- BiSbSe3, P-on-Se substitution (P_Se) (next to 3 Sb) in a sheet, site fraction 1/21: PBEsol unit-cell parameter a 4.036 angstrom, geometric thickness (center to center of the outermost atoms) 6.965 angstrom, ⟨d⟩ from the doped site to its 3 NNs 2.627 angstrom, per-atom area change ΔA/A0 -0.999 %
- CuZr2Sb3 in P-4m2, Si-on-Sb substitution (Si_Sb) (5-fold site), Si doping level: 16.7%: PBEsol unit-cell parameter a 3.831 angstrom, ⟨d⟩ from the doped site to its 5 NNs 2.723 angstrom, relative variation of the volume per atom -1.521 %
- LaIrSi3 in I4mm, Ba-on-La substitution (Ba_La), site fraction 1/5: r2SCAN unit-cell parameter a 4.303 angstrom, cell parameter along the c axis 9.929 angstrom, ⟨d⟩ from the doped site to its 17 NNs 3.316 angstrom, relative variation of the volume per atom 1.347 %
- AgCu2Sn in P21/m: PBE unit-cell parameter a 4.995 angstrom, b 4.493 angstrom, cell parameter along the c axis 5.807 angstrom, theoretical density 9.018 g/cm³, mean nearest-neighbor separation 2.688 angstrom, lattice angle β of the conventional cell 91.66 degrees
- Pd2GeSi in Pmc21, Ni-on-Si substitution (Ni_Si), site fraction 1/8: PBE unit-cell parameter a 3.403 angstrom, b 6.419 angstrom, cell parameter along the c axis 5.741 angstrom, ⟨d⟩ from the doped site to its 8 NNs 2.655 angstrom, relative variation of the volume per atom -0.951 %
- sulphur in P3121: PBE+D3(BJ) (remark: doubtful) unit-cell parameter a 4.328 angstrom
- Mg14ZnAl in Amm2: PBE unit-cell parameter a 10.11 angstrom, b 6.327 angstrom, cell parameter along the c axis 10.91 angstrom
- GeSi2O6 in C2, Al-on-Si substitution (Al_Si), site fraction 1/8: PBE unit-cell parameter a 8.860 angstrom, b 5.062 angstrom, cell parameter along the c axis 5.595 angstrom, ⟨d⟩ from the doped site to its 4 NNs 1.749 angstrom, relative variation of the volume per atom 2.110 %